Task: estimate the r2SCAN with HSE06 band edges result for a V_Ba center in Al4BaO7 (Pmn2_1, No. 31) (in the growth that favours it most).
Answer: formation energy ΔE_f with the Fermi level at the center of the bandgap 2.28 eV

Q: What does r2SCAN with HSE06 band edges give for a V_Fr center in Fr3LuP2O8 (P-3m1, No. 164) (site 2d at 1/3 2/3 0.23, in the growth that favours it most) (remark: further charges may be stable)?
A: The formation energy ΔE_f with the Fermi level at the center of the bandgap is -0.63 eV.

Q: What does r2SCAN+rVV10 with HSE06 band edges give for Mg vacancy in α-Mg3Bi2 (P-3m1) (site 1a at 0 0 0, in the growth that favours it most)?
A: The formation energy ΔE_f with the Fermi level at the center of the bandgap is 0.44 eV.

Task: estimate the r2SCAN with HSE06 band edges result for a La_Ca center in VBiCa2O6 (Cmc2_1, No. 36) (in the growth that favours it most).
Answer: formation energy ΔE_f with the Fermi level at the center of the bandgap 0.21 eV